Task: estimate the r2SCAN ΔSCF on r2SCAN+rVV10 geometries result for an N atom (in C4H14HfN3; bonded to 2 H and Hf; accepting an H bond from N) of the adsorbed product of the step N-Hf(NMe2)3* + NH3 → N-Hf(NH2)(NMe2)2* + HNMe2 (earlier: Hf(NMe2)4 binds at N-H and loses NMe2 as HNMe2) on β-Si3N4(0001) termination carrying 6.0 NH2 + 6.0 NH per nm² (adsorbate coverage of 0.67 per nm²) (remark: its lab check passed, but had no case like this; the product may have lower forms).
Answer: core-level N 1s binding energy (from the vacuum level of the adsorbate-free surface, calibrated to one measured line) 401.17 eV, core-level N 1s binding-energy shift (relative to the substrate's own line) 0.75 eV, initial-state part of the N 1s shift (relative to the substrate's own line) 0.02 eV and final-state (screening) part of the N 1s shift (relative to the substrate's own line) 0.73 eV

Q: What does PBEsol ΔSCF on r2SCAN+rVV10 geometries give for an N atom (in C6H18N3Si; bonded to 2 C and Si; one of 2 alike) of the adsorbed product of the step O-H* + SiH(NMe2)3 → O-Si(NMe2)3* + H2 on OH-terminated α-cristobalite SiO2(101) bearing 4.9 single Si–OH groups per square nanometer (adsorbate coverage of 0.61 per nm²) (remark: its lab check passed, but had no case like this; the product may have lower forms)?
A: The core-level N 1s binding energy (from the vacuum level of the adsorbate-free surface, calibrated to one measured line) is 404.12 eV.

Q: What does PBEsol ΔSCF on r2SCAN+rVV10 geometries give for an N atom (bonded to 2 C and Si, and to Hf of the surface) of intact adsorbed SiMe2(NMe2)2 on surface-hydroxylated m-HfO2(-111) (2.3 OH_t and 2.3 OH_br per nm²) (adsorbate coverage of 0.76 per nm²) (remark: its lab check passed, but had no case like this)?
A: The core-level N 1s binding energy (from the vacuum level of the adsorbate-free surface, calibrated to one measured line) is 404.17 eV.